Simulation summary

Within r²SCAN+rVV10, an inhibitor layer of (diethylamino)trimethylsilane (bound by SiMe3(NEt2) → SiC7H18N* + ½ H2) on clean (110) facet of W (in-plane cell area 1.48 nm², areal density of 0.7 molecules/nm²) is found to have a mean Si-W bond length to the surface of 3.15 Å, a mean C-W bond length to the surface of 2.36 Å, a mean N-W bond length to the surface of 2.45 Å, a mean fragment charge (Bader) for the largest adsorbed piece of a molecule of -0.62 e and a Δμz of the cell relative to the uninhibited surface, with z along the outward normal and positive meaning positive end outward of 1.02 e Å.